Calculated properties

Crystal  Symmetry  Case  Functional  Remark  Energy of formation [eV]
ordered Ge₀.₁₂₅Si₀.₈₇₅  No. 38  neutral Si vacancy (site 3 of 5), in the silicon-rich limit, using a cell of 32 atoms  r2SCAN  doubtful: it includes the strain energy of another functional's geometry  3.6
zinc-blende GaP  No. 216  neutral Ga-on-P antisite defect, in the phosphorus-rich limit, using a cell of 32 atoms  SCAN  doubtful: it includes the strain energy of another functional's geometry  3.9
Zr₃CN  No. 161  neutral N vacancy, 30 atoms per supercell, pure elements as reference  LDA  doubtful: it includes the strain energy of another functional's geometry  4.3
Ta₂O₅  No. 65  neutral O vacancy (site 1 of 3), in the tantalum-rich limit, using a cell of 28 atoms  PBE  doubtful: it includes the strain energy of another functional's geometry  1.8
Ge₅As₃  No. 221  neutral Ge vacancy (next to 6 Ge), in the germanium-rich limit, using a cell of 32 atoms  PBE  -  0.6
ordered GeS₀.₂₅Te₀.₇₅  No. 6  neutral Ge vacancy (next to 2 S and 2 Te), 32 atoms per supercell, pure elements as reference  PET-OMAD-S (machine-learned potential)  -  -0.2
ordered W₀.₇₅Mo₀.₂₅STe  No. 156  neutral W vacancy (site 2 of 3), 36 atoms per supercell, pure elements as reference  PBE+D3(BJ)  -  3.5
CuAlGe₂P₄  No. 82  neutral P-on-Al antisite defect, 32 atoms per supercell, pure elements as reference  PBE  -  2.6
W₂MoGeSi₅  No. 8  neutral Mo-on-W antisite defect (next to 3 Ge and 7 Si), 27 atoms per supercell, pure elements as reference  AM05  doubtful: it includes the strain energy of another functional's geometry  -0.5
Ni₃AgCu₂Sn₂  No. 65  neutral Sn vacancy (site 1 of 2), 32 atoms per supercell, pure elements as reference  PET-OMAD-S (machine-learned potential)  -  2.0
ordered Hf₀.₅Zr₀.₅S₂  No. 10  neutral S interstitial, 24 atoms per supercell, pure elements as reference  optB88-vdW  doubtful: it includes the strain energy of another functional's geometry  1.3
β-MnO2  P42/mnm  neutral Mn vacancy, 24-atom cell, O-rich  PBE  doubtful: it includes the strain energy of another functional's geometry  2.3
NbWTi₂O₈  No. 6  neutral O vacancy (site 3 of 8), 24 atoms per supercell, pure elements as reference  LDA  -  6.2
GaAl4Sb5  Cm  neutral Sb vacancy (next to 3 Al and 1 Ga), 50-atom cell, from the pure elements  PBE  doubtful: it includes the strain energy of another functional's geometry  3.1
Si2N2O  Cmc21  neutral O vacancy, 30-atom cell, from the pure elements  SevenNet-0+D3(BJ) (machine-learned potential)  -  6.7
ordered Ge₁.₅Si₁.₅N₄  No. 166  neutral Si-on-Ge antisite defect, 28 atoms per supercell, pure elements as reference  BLYP  -  -2.5